Simulation summary

1. wurtzite GaN, N_i-Sc_Ga associate, charge -1, C1 symmetry, local vibrational mode: the 3rd highest of 5: PBEsol at r2SCAN's lattice (remark: the structure may be metastable in r2SCAN; may lie within the host's longitudinal optical band) ω_harm 749 cm⁻¹
2. bixbyite In2O3 [Ia-3], Al on In's site next to N on O's site, charge +2, C1 symmetry, local vibrational mode: the 3rd highest of 3 found about its light atoms, in a phonon gap: r2SCAN (remark: its lab check passed, but had no case like this) ω_harm 277 cm⁻¹, localised-mode wavenumber in the harmonic approximation for ¹⁵N rather than ¹⁴N on the defect's N site 276 cm⁻¹
3. α-cristobalite SiO2(101) with 4.9 single silanols per nm², band of the antisymmetric C-H stretch of CH3 bonded to C (4 modes per cell) at the reacting site after the step O-HfCl3* + iPrOH → O-HfCl2(OiPr)* + HCl (earlier: HfCl4 binds at O-H and loses Cl as HCl), 1.6 nm² cell: PBEsol (remark: such values missed their lab check in r2SCAN+rVV10; another conformer than in r2SCAN+rVV10; the product may have lower forms) harmonic vibrational frequency (intensity-weighted average) 3041 cm⁻¹
4. InGaZnO4 (amorphous, surface OH: 6.9 nm⁻²), band of the rock of CH3 bonded to Al (the lower in wavenumber of 2 such; 2 modes per cell) at the reacting site before the step O-H* + O-AlMe2* → (O)2AlMe* + CH4 (earlier: AlMe3 monomer binds at O-H and loses Me as CH4), computational cell 1.2 nm² in area: rev-vdW-DF2 (remark: such values missed their lab check in r2SCAN+rVV10; one small patch, and a learned potential made the glass) harmonic vibrational frequency (intensity-weighted average) 584 cm⁻¹
5. Si(100)-(2×1), with one H on each dimer atom, band of the C-H stretch of CH2 bonded to C and N (the highest in wavenumber of 4 such; one mode per cell) at the reacting site after the step Si-H* + Hf(NEt2)4 → Si-Hf(NEt2)3* + HNEt2, 1.2 nm² cell: rev-vdW-DF2 (remark: the product may have lower forms) harmonic vibrational wavenumber ν̃ 2969 cm⁻¹
6. pristine Ru(0001), band of the bend of CH bonded to two C and Co (mixed with the C-C stretch of CH bonded to two C and Co; the highest in wavenumber of 6 such; 2 modes per cell) at the reacting site after the step CoCp(CO)2 → Co(C5H5)(CO)* + CO*, computational cell 1.0 nm² in area: PBEsol (remark: such values missed their lab check in r2SCAN+rVV10; the product may have lower forms) harmonic vibrational frequency (intensity-weighted average) 1397 cm⁻¹
7. zinc-blende GaAs, Li_i-Zn_Ga associate, charge 0, C2v symmetry, local vibrational mode: the highest of 3: RPBE at r2SCAN's lattice harmonic wavenumber for a supercell of 64 lattice sites with single-k-point sampling 412 cm⁻¹
8. hydroxylated monoclinic HfO2(001), with 7.6 bridging OH per nm², band of the antisymmetric Mo-O stretch of O bonded to two Hf and Mo (mixed with the skeletal bend at Hf bonded to seven O; skeletal bend at Mo bonded to five O; the higher in wavenumber of 2 such; one mode per cell) at the reacting site after the step O-H* + O-MoO2Cl* → (O)2MoO2* + HCl (earlier: MoO2Cl2 binds at O-H and loses Cl as HCl), 1.1 nm² cell: r2SCAN+rVV10 (remark: such values missed their lab check in r2SCAN+rVV10; the product may have lower forms; less sure, as it couples to atoms that were held) harmonic vibrational wavenumber ν̃ 650 cm⁻¹, harmonic wavenumber ν̃ of the deuterated analogue (D instead of H) 654 cm⁻¹
9. (0001)-oriented β-Si3N4 with 6.0 NH2 and 6.0 NH surface species per nm², band of the bend of NH bonded to two Si (mixed with the antisymmetric Si-N stretch of NH bonded to two Si; the lower in wavenumber of 2 such; one mode per cell) at the reacting site after the step Ru(chd)(CO)3 → Ru(chd)(CO)2* + CO (chd = 1,3-cyclohexadiene), computational cell 1.5 nm² in area: r2SCAN+rVV10 (remark: such values missed their lab check in r2SCAN+rVV10; the product may have lower forms) harmonic vibrational wavenumber ν̃ 1153 cm⁻¹, harmonic wavenumber ν̃ of the deuterated analogue (D instead of H) 1043 cm⁻¹
10. bare Mo(110), band of the rock of CH3 bonded to three Mo (mixed with the symmetric Mo-C stretch of CH3 bonded to three Mo; the lower in wavenumber of 2 such; one mode per cell) at the reacting site before the step Me* → CH2* + H* (earlier: Me is adsorbed alone), 1.1 nm² cell: r2SCAN+rVV10 (remark: such values missed their lab check in r2SCAN+rVV10) harmonic vibrational wavenumber ν̃ 453 cm⁻¹
11. diamond-cubic Ge [Fd-3m], B on Ge's site next to Sb on Ge's site, at the measured lattice, charge 0, C3v symmetry, local vibrational mode: the 2nd highest of 2, mainly a stretch of Sb-B: r2SCAN ω_harm 497 cm⁻¹, harmonic wavenumber for a supercell of 64 lattice sites with single-k-point sampling 475 cm⁻¹, harmonic wavenumber ν̃ after ¹¹B → ¹⁰B isotope substitution of the defect boron atom 520 cm⁻¹
12. 3C-SiC [F-43m], interstitial N, 3C polytype, charge 0, C2v symmetry, local vibrational mode: the 3rd highest of 4: RPBE at r2SCAN's lattice ω_harm 1016 cm⁻¹
13. pristine Ir(111), band of the Ir-C stretch of CH2 bonded to C and Ir (one mode per cell) at the reacting site before the step Et* + H* → C2H6 (earlier: C2H6 dissociates at a bond to H), computational cell 1.0 nm² in area: PBEsol (remark: such values missed their lab check in r2SCAN+rVV10) harmonic vibrational wavenumber ν̃ 478 cm⁻¹
14. A-La2O3, N_O-Ge_La associate, charge 0, at a 4-fold site of O, C1 but nearly Cs symmetry, local vibrational mode: the highest of 2 found about its light atoms, mainly a stretch of Ge-N: RPBE at r2SCAN's lattice (remark: its lab check passed, but had no case like this) ω_harm 740 cm⁻¹
15. (0001)-oriented α-Al2O3 with a hydroxylated surface (15.3 bridging OH sites/nm²), band of the antisymmetric Si-C stretch of CH3 bonded to Si (one mode per cell) at the reacting site after the step O-H* + O-SiMe2(NMe2)* → (O)2SiMe2* + HNMe2 (earlier: SiMe2(NMe2)2 binds at O-H and loses NMe2 as HNMe2), computational cell 1.4 nm² in area: r2SCAN+rVV10 (remark: such values missed their lab check in r2SCAN+rVV10; the product may have lower forms) harmonic vibrational wavenumber ν̃ 688 cm⁻¹, harmonic wavenumber ν̃ of the deuterated analogue (D instead of H) 580 cm⁻¹
16. bixbyite Y2O3, Zr_Y-Si_Y associate, charge -1, C1 symmetry, local vibrational mode: the 2nd highest of 2 found about its light atoms, mainly a stretch of O-Si: RPBE at r2SCAN's lattice (remark: its lab check passed, but had no case like this) ω_harm 680 cm⁻¹